Compound; Space group; System; Functional; Remark; Result
Ir(111), with a quarter layer of O in fcc hollows (2×2); -; "band of the bend of CH bonded to two C and Pt (mixed with the rock of CH3 bonded to Pt; the 6th highest in wavenumber of 6 such; 3 modes per cell) at the reacting site after the step Pt(MeCp)Me3 → C9H15Pt* + H* (Pt(MeCp)Me3 dissociates at a C-H bond of the ring's methyl), 1.0 nm² cell"; rev-vdW-DF2; "such values missed their lab check in r2SCAN+rVV10; the product may have lower forms"; intensity-weighted average harmonic wavenumber 813 cm⁻¹
α-cristobalite SiO2(101) surface with 2.4 trimethylsiloxy and 2.4 OH groups per nm²; -; "band of the rock of CH3 bonded to Si (the 2nd highest in wavenumber of 3 such; one mode per cell) at the reacting site before the step O-H* + HfCl4 → O-HfCl3* + HCl, 1.6 nm² cell"; r2SCAN+rVV10; "such values missed their lab check in r2SCAN+rVV10; one of several forms of this termination; less sure, as it couples to atoms that were held"; "harm. freq. 737 cm⁻¹; harmonic frequency with H replaced by D 569 cm⁻¹"
Ge(100)-(2×1) surface made up of H–Ge–Ge–SH dimers with all SH groups on one side of the row; -; "band of the Hf-S stretch of S bonded to Ge and Hf (mixed with the Ge-S stretch of S bonded to Ge and Hf; one mode per cell) at the reacting site after the step S-H* + HfCl4 → S-HfCl3* + HCl, 1.3 nm² cell"; DFT-PBEsol; the product may have lower forms; harm. freq. 353 cm⁻¹
romarchite (SnO); -; defect pair of a vacancy on the O sublattice and N incorporated on the O sublattice (VO–NO), charge +1, C1 symmetry, local vibrational mode: the only one; HSE06 at r2SCAN's lattice; its lab check passed, but had no case like this; harm. freq. 596 cm⁻¹
amorphous InGaZnO4 with a surface OH density of 6.9 nm⁻²; -; "band of the bend of OH bonded to Ga (the higher in wavenumber of 2 such; one mode per cell) at the reacting site before the step O-H* + MoO2Cl2 → O-MoO2Cl* + HCl, 1.2 nm² cell"; r2SCAN+rVV10; "such values missed their lab check in r2SCAN+rVV10; one small patch, and a learned potential made the glass"; "harm. freq. 987 cm⁻¹; harmonic frequency with H replaced by D 732 cm⁻¹"
2H-WS2; P63/mmc; N on S's site, 2H polytype, at the measured lattice, charge -1, C3v symmetry, local vibrational mode: the highest of 3; DFT-PBEsol; -; harm. freq. 588 cm⁻¹
bare ruthenium (0001) substrate; -; band of the umbrella of CH3 bonded to three Ru (one mode per cell) at the reacting site after the step AlMe2(OiPr) → AlMe(OiPr)* + Me*, 1.0 nm² cell; DFT-PBEsol; "such values missed their lab check in r2SCAN+rVV10; the product may have lower forms"; harm. freq. 1143 cm⁻¹
theta-Al2O3; C2/m; Hf on Al's site next to interstitial H, charge 0, Cs symmetry, local vibrational mode: the highest of 3; HSE06 at r2SCAN's lattice; -; harmonic frequency calculated in the 100-atom host supercell with one k-point 1700 cm⁻¹
bare Rh(111); -; band of the umbrella of CH3 bonded to Si (3 modes per cell) at the reacting site after the step SiMe3(NMe2) → SiMe3* + NMe2*, 1.0 nm² cell; r2SCAN+rVV10; "such values missed their lab check in r2SCAN+rVV10; the product may have lower forms"; "intensity-weighted average harmonic wavenumber 1243 cm⁻¹; harmonic frequency with H replaced by D 971 cm⁻¹"
adsorbate-free InP(110); -; band of the symmetric Mo-O stretch of O bonded to In and Mo (one mode per cell) at the reacting site after the step MoO2Cl2 → MoO2Cl* + Cl*, 1.5 nm² cell; rev-vdW-DF2; the product may have lower forms; harm. freq. 877 cm⁻¹
hexagonal La2O3; -; defect pair of Zr incorporated on the La sublattice and Al incorporated on the La sublattice (ZrLa–AlLa), charge +1, C1 but nearly Cs symmetry, local vibrational mode: the highest of 4 found about its light atoms; PBEsol at r2SCAN's lattice; its lab check passed, but had no case like this; harm. freq. 689 cm⁻¹
bare Mo(110); -; "band of the bend of OH bonded to three Mo (the higher in wavenumber of 2 such; one mode per cell) at the reacting site after the step H2O → OH* + H* (H2O dissociates at a bond to H), 1.1 nm² cell"; r2SCAN+rVV10; "such values missed their lab check in r2SCAN+rVV10; the product may have lower forms"; "harm. freq. 601 cm⁻¹; harmonic frequency with H replaced by D 459 cm⁻¹"